Calculated properties

Within EAM (force field), ZrPdAl (P6_3/mmc) is found to have a second-order elastic constant C11 of 165.2 GPa, a second-order elastic constant C12 of 143.4 GPa, a second-order elastic constant C13 of 73.60 GPa, a second-order elastic constant C33 of 222.5 GPa and a second-order elastic constant C44 of -2.21 GPa. Within GGA-PBEsol, La2Cu2GeZn (P-6m2) (remark: doubtful: the cell is unstable against strain in DFT) is found to have a second-order elastic constant C11 of 127.9 GPa, a second-order elastic constant C12 of 60.08 GPa, a second-order elastic constant C13 of 60.43 GPa, a second-order elastic constant C33 of 81.32 GPa and a second-order elastic constant C44 of -50.57 GPa. AgTlSnCl6 (P312) was studied in SevenNet-l3i5 (machine-learned potential), where its second-order elastic constant C11 equals 28.05 GPa, its second-order elastic constant C12 equals 19.19 GPa, its second-order elastic constant C13 equals 11.04 GPa, its second-order elastic constant C33 equals 15.90 GPa, its second-order elastic constant C44 equals 4.13 GPa and its maximum phonon frequency at Γ (simulation cell) equals 258.0 cm⁻¹. Pb3HgS2Se2 (R3m) was studied in DFT-LDA (remark: doubtful: the cell is unstable against strain in DFT), where its second-order elastic constant C11 equals 79.05 GPa, its second-order elastic constant C12 equals 71.44 GPa, its second-order elastic constant C13 equals 52.73 GPa, its second-order elastic constant C33 equals 87.19 GPa and its second-order elastic constant C44 equals -6.61 GPa. Within SevenNet-l3i5 (machine-learned potential), RhAg3Zn4 (P4/mmm) is found to have a second-order elastic constant C11 of 106.3 GPa, a second-order elastic constant C12 of 108.4 GPa, a second-order elastic constant C13 of 104.3 GPa, a second-order elastic constant C33 of 106.7 GPa and a second-order elastic constant C44 of 26.30 GPa. Y2Pt2Te (P-6m2) was studied in PET-OMat-S (machine-learned potential) (remark: doubtful: the cell is unstable against strain in DFT), where its second-order elastic constant C11 equals 102.0 GPa, its second-order elastic constant C12 equals 110.9 GPa, its second-order elastic constant C13 equals 50.27 GPa, its second-order elastic constant C33 equals 96.41 GPa and its second-order elastic constant C44 equals 21.14 GPa. CaMg2Cd2 (I4/mmm) was studied in PET-OMat-S (machine-learned potential) (remark: doubtful: the cell is unstable against strain in DFT), where its second-order elastic constant C11 equals 27.29 GPa, its second-order elastic constant C12 equals 41.89 GPa, its second-order elastic constant C13 equals 25.32 GPa, its second-order elastic constant C33 equals 64.44 GPa and its second-order elastic constant C44 equals 17.85 GPa. KAgH3 (I4/mmm) was studied in PET-MAD-S 1.6 (machine-learned potential), where its second-order elastic constant C11 equals 57.58 GPa, its second-order elastic constant C12 equals 9.64 GPa, its second-order elastic constant C13 equals 6.14 GPa, its second-order elastic constant C33 equals 51.08 GPa, its second-order elastic constant C44 equals 24.11 GPa and its maximum phonon frequency at Γ (simulation cell) equals 1519 cm⁻¹.